Calculated properties

| compound | space group | system | theory | remark | result |
|---|---|---|---|---|---|
| amorphous HfO2 surface with OH at an areal density of 6.7 nm⁻² | - | Cl atom (bonded to Hf of the surface) of reacted SiMeCl3 (split into CH3Cl2Si (on O) and Cl (on Hf)), coverage 0.84 per nm² | HSE06 ΔSCF on r2SCAN+rVV10 geometries | its lab check passed, but had no case like this; one small patch, and a learned potential made the glass; other products may be lower | Cl 2p3/2 core-level binding energy (CLBE, from the surface's pre-adsorption vacuum level, aligned to one measured peak) 202.13 eV |
| bilayer of GaSe-type GaInS2 (S-In-Ga-S from the bottom) on HfSe2 sliding from AbC AbbA to AbC BccB stacking | - | sites lettered from the bottom, anions in capitals, strained to a common lattice | optB86b-vdW | not checked against measurements | lattice constant 3.726 angstrom; shift in the vacuum electrostatic potential step, Δ(V_above − V_below) -40.1 mV; out-of-plane 2D switchable polarisation (magnitude of ΔPz/2) 0.178 pC/m |
| V2AlC (vanadium aluminium carbide) | P6_3/mmc | vanadium-site tungsten | optB86b-vdW on r2SCAN geometries | not checked against measurements | W impurity formation energy, referenced to bulk W and bulk V 0.79 eV |
| Ti2N (dititanium nitride) | P4_2/mnm | P bound to the Ti vacancy, P next to 5 Ti and 1 N, host N displaced off the lattice sites, including the vacancy's formation, P taken from P2 gas, removed Ti referred to the pure element | RPBE on rescaled r2SCAN geometries | not checked against measurements | energy of solution ΔE_sol (ZPE not included) 2.23 eV; solution energy E_sol with r²SCAN ZPE 2.27 eV |
| Ga-Zn-O in the amorphous phase (Ga:Zn at. ratio 5:1) | - | O atom (bonded to 2 Ga and 1 Zn at 1.84 to 1.93 Å), defect-free, quenched sample 4 | HSE06 on r2SCAN geometries | such values missed their lab check; a learned potential made the glass | ¹⁷O NMR quadrupolar coupling parameter C_Q 5.35 MHz |
| interstitial O in amorphous In-Ga-O with an In/Ga atomic ratio of 3/1 | - | at a site where it rests at charge 0 as a peroxide ion, with O bonded to In at 2.16 Å, In at 2.25 Å, In at 2.45 Å, and O bonded to Ga at 2.01 Å, In at 2.10 Å | HSE06 (relaxed in HSE06) | a learned potential made the glass; not checked against measurements, and a related check on crystals missed; one site in one model; a lower form of another sort isn't counted | (2-/-) charge transition level below the CBM 1.49 eV; (2-/-) charge transition level above the VBM 0.87 eV |
| In-Zn-O in the amorphous phase (In:Zn at. ratio 1:1) | - | O atom (bonded to 2 In and 2 Zn; 3.20 Å from the defect) at an O vacancy with one H 4.1 Å away (charge -1; as H on metal; the missing O was bonded to 2 In and 2 Zn; the metals nearest to the vacant site are Zn at 1.6 Å, In at 1.8 Å, In at 2.5 Å, In at 3.1 Å and Zn at 3.3 Å) | r2SCAN | such values missed their lab check; a learned potential made the glass; metals trap two of the electrons, and in HSE06 such forms are almost never as stable as charge +1 | ¹⁷O NMR quadrupolar coupling parameter C_Q 1.62 MHz; EFG tensor asymmetry 0.57 |
| Mo3Al | Pm-3n | chromium diffusion by exchange with a vacancy, on Mo's site, paired with a vacancy of Mo | r2SCAN | - | Q_Bader(Cr), lowest-energy state 0.17 e; μ(Cr) in the lowest-energy state 1.68 μB; relaxation volume in the lowest-energy state -6.8 Å^3; closest Cr-Mo contact in the lowest-energy structure 2.44 angstrom; closest Cr-Al contact in the lowest-energy structure 2.69 angstrom |
| anatase (titanium(IV) oxide) | - | titanium-site manganese, charge -1, spin 2, about D2d symmetry, nucleus: Ti with 6 O at 1.92 to 2.02 Å, 3.02 Å from the atom with the most spin, mean of 4 alike | PBEsol on HSE06 geometries | hardly checked against measurements for such a metal | ⁴⁷Ti isotropic hyperfine coupling constant -0.87 MHz; A_dip(⁴⁷Ti) (A∥ = A_iso + 2A_dip) -0.23 MHz |
| elementary step Al(CH3)3* → Al(CH3)2* + CH3* on Ru(0001) at an Cl precoverage of 5.9 nm⁻² | - | 1.02 nm² cell | harmonic transition-state theory on rev-vdW-DF2 | this method missed its lab check on clean surfaces' barriers; may be too fast, as any rise to the separated fragments isn't counted | base-10 logarithm of the forward reaction rate constant in s⁻¹ at 200 °C 11.5; base-10 logarithm of the forward reaction rate constant in s⁻¹ at 300 °C 11.8; base-10 logarithm of the forward reaction rate constant in s⁻¹ at 400 °C 11.9; log₁₀ of the reaction probability per gas-surface collision at 300 °C, without blocking by the layer 0.0 |
| reaction H2* → 2 H* on Al-terminated RuAl(100) precovered with 3.7 N(CH3)2 per nm² | - | 1.07 nm² cell | r2SCAN+rVV10//rev-vdW-DF2 | the same calculation in rev-vdW-DF2 missed its lab check on clean surfaces' barriers; the layer has a lower arrangement that the search missed; counts from the reactant's rearranged layer | Ea,rev (from separately adsorbed products) 1.54 eV; transition-state energy referenced to the vapor-phase reactant 0.83 eV; transition-state destabilization relative to the clean surface, both energies referenced to the gas (positive = less stable) 0.03 eV |
| Ce-doped InGaZnO4 (R3m, 11.1% of Zn sites substituted, 1.4×10²¹ cm⁻³) | - | crystal with Ga and Zn in separate layers, periodic array of neutral dopants, at the undoped r2SCAN lattice, no spin-orbit coupling | LAK on r2SCAN geometries | not checked against measurements | fraction of the conduction band edge state on cerium 1.1 %; exchange splitting of the conduction band minimum (minority minus majority spin) 0.008 eV |